* CdGeO3 ilmenite (R-3): r²SCAN density 6.83 g/cm³, energy above competing phases 12 meV/atom, cohesive energy 4.33 eV/atom; vs lab value: CdGeO3 (diopside type, C2/c): density 5.7 g/cm³ (direct density measurement)
* TbCo2As2 (I4/mmm): r²SCAN density 9.03 g/cm³, energy above competing phases 87 meV/atom, states at Fermi level 0.33 per eV per atom
* RuIr2Zn9 (P6_3/mmc): r²SCAN density 10.98 g/cm³, energy above competing phases 31 meV/atom, cohesive energy 3.03 eV/atom, states at Fermi level 0.41 per eV per atom
* Ni2Rh3Pt10Ag3 (P-3m1): r²SCAN density 16.72 g/cm³, energy above competing phases 79 meV/atom, cohesive energy 5.06 eV/atom, states at Fermi level 0.95 per eV per atom
* Ba17Ti14O44(O2) (Immm): r²SCAN+U+rVV10 density 5.87 g/cm³, energy above competing phases 36 meV/atom
* CsMn6Ni4As2 (I4/mmm): r²SCAN density 6.20 g/cm³, energy above competing phases 68 meV/atom, cohesive energy 3.77 eV/atom, states at Fermi level 0.51 per eV per atom
* CsPd2P4 (I4/mmm): r²SCAN density 5.41 g/cm³, energy above competing phases 122 meV/atom, cohesive energy 3.64 eV/atom, states at Fermi level 0.45 per eV per atom
* TiNi3Zn4 (R-3m): GGA-PBEsol density 8.14 g/cm³, energy above competing phases 136 meV/atom, states at Fermi level 0.75 per eV per atom
* GaSCl (P3c1): r²SCAN+D4 density 3.13 g/cm³, energy above competing phases 10 meV/atom
* Sc3HfHgB7 (P-31m): r²SCAN density 7.14 g/cm³, energy above competing phases 19 meV/atom, cohesive energy 6.05 eV/atom, states at Fermi level 0.31 per eV per atom
* AgAlP2S6 (C2): r²SCAN density 3.03 g/cm³, energy above competing phases -11 meV/atom, cohesive energy 3.63 eV/atom
* Cd3I5 (C2/m): r²SCAN+rVV10 density 5.40 g/cm³, energy above competing phases 27 meV/atom, cohesive energy 2.05 eV/atom
* Th2CF (R-3m): r²SCAN+rVV10 density 11.40 g/cm³, energy above competing phases 54 meV/atom, cohesive energy 6.94 eV/atom, states at Fermi level 0.43 per eV per atom
* Si35C37 (Pm): HSE density 3.23 g/cm³, energy above competing phases 44 meV/atom
* NbCoSi (Pnma): GGA-PBEsol density 7.64 g/cm³, energy above competing phases -101 meV/atom, states at Fermi level 0.28 per eV per atom
* TbP (Fm-3m): r²SCAN density 6.82 g/cm³, energy above competing phases -269 meV/atom, states at Fermi level 0.08 per eV per atom